Computed values

At the HSE06 hybrid DFT level, Ti_Mg-B_Mg in magnesium oxide (MgO) (charge -1, spin 1, about Cs symmetry, nucleus: O with 1 B at 1.35 Å, 4 Mg at 2.02 to 2.26 Å and 1 Ti at 2.28 Å, 2.28 Å from the atom with the most spin) shows a ¹⁷O A_iso of -9.99 MHz, an electron–nuclear dipolar coupling constant T for ¹⁷O (A∥ = A_iso + 2T) of 3.01 MHz, a ¹⁷O quadrupolar coupling constant CQ of 0.81 MHz, an EFG asymmetry parameter η of 0.10, a Voronoi atomic spin population ρ of 0.055 electrons and a spin-up minus spin-down s occupation in the atom's PAW sphere of 0.002 electrons.